compound & space group & system & method & remark & mean electron velocity over the first 50 nm of travel (E = 100 kV/cm, T = 600 K) [10⁷ cm/s] & electron mobility parallel to the electric field at 600 K (Monte Carlo) [cm2/V·s] \\
\hline
Ag2BeGeO4 & Pc & bands: hse06, direction: fastest, kelvin: 600, field: 100, length: 50, screening: 0.022 & ensemble Monte Carlo (on r2SCAN's valleys corrected by HSE06, with an input set by hand) & with an input chosen by hand & 1.60 & 280 \\